ErHBr2 [P63/mmc] / LDA / net magnetic moment μ 0.7 μB/atom
NiMg₂O₃ [Immm], -1.5% strain applied along the [100] axis / PBE0-1/3 / net magnetic moment μ 0.0 μB/atom
Sn3VS7Te [P3m1], on the lattice of Sn3ZrS7Te / BEEF-vdW (remark: doubtful: it relaxed to a cell whose proportions differ from the given one's by over 8%) / net magnetic moment μ 0.1 μB/atom
AlPtFeMn [F4̄3m] / MS0 / net magnetic moment μ 1.0 μB/atom
NiPt₂Nb [C2/m] / r2SCAN+rVV10 / net magnetic moment μ 0.2 μB/atom
InNdOSe₂ [P4/nmm], 3 GPa / PBEsol / net magnetic moment μ 0.6 μB/atom
RhEuSi [P4/nmm] / optPBE-vdW / net magnetic moment μ 2.4 μB/atom
AlCoIrZr [F4̄3m], biaxial ε∥ = +2.4%, (001) plane / BEEF-vdW / net magnetic moment μ 0.2 μB/atom
PrIrPt [Imma] / r2SCAN+SOC / net magnetic moment μ 0.7 μB/atom
NaEu₄Ba [P4/mmm] / r2SCAN / net magnetic moment μ 5.4 μB/atom
CrAsSiO [P4/nmm] / r2SCAN / net magnetic moment μ 0.0 μB/atom
NiPd₂Ta [P4/mmm], (001) in-plane biaxial strain of -3.6%, no out-of-plane cell relaxation / vdW-DF2 / net magnetic moment μ 0.1 μB/atom
B2 MnZn, at the lattice parameters of TaMn / AM05 / net magnetic moment μ 1.5 μB/atom
NiCoS2 [P-4m2] / LAK (remark: not the ground state) / net magnetic moment μ 0.7 μB/atom
ScSbNi2O6 [R3], -1.5% biaxial strain in the (11-20) plane, other dimensions held / r2SCAN (remark: not the ground state) / net magnetic moment μ 0.4 μB/atom
MnFe2Pd3 [P4/mmm], on the lattice of MnFe2Co3 / PBEsol+SOC / net magnetic moment μ 1.7 μB/atom
AlCoMn₂ [F4̄3m], [110], [001] shear strain component = +1.5% / TASK (remark: doubtful: the run may have ended in a false, metastable or unconverged electronic or spin state) / net magnetic moment μ 2.1 μB/atom; vs measured: unstrained AlCoMn2 (inverse Heusler, F-43m): saturation moment per atom 0.5 μB
CuSr₂I₆ [C2/m] / LDA / net magnetic moment μ 0.0 μB/atom
V₂MgO₅ [Cmcm] / PBEsol / net magnetic moment μ 0.2 μB/atom
ZnCo₂V [I4/mmm] / r2SCAN / net magnetic moment μ 0.3 μB/atom
Ga₃GdO₆ [R3], -2.4% strain applied along the [0001] axis / LDA+U / net magnetic moment μ 0.7 μB/atom
CoAuSr₂Si₂ [P4̄m2] / r2SCAN (remark: not the ground state) / net magnetic moment μ 0.2 μB/atom
Mn2ZnGaGe2 [Cmcm] / PBEsol / net magnetic moment μ 0.6 μB/atom
Mn₂Ge [P6₃/mmc] / r2SCAN+SOC / net magnetic moment μ 2.1 μB/atom